Calculations on hexagonal YZrFe8B2 in #191 with r2SCAN meta-GGA yield a minimum Fe–B interatomic distance of 2.08 angstrom, a shortest Fe–Fe distance of 2.48 angstrom, a minimum Y–Fe interatomic distance of 2.89 angstrom and a minimum Zr–B interatomic distance of 2.89 angstrom.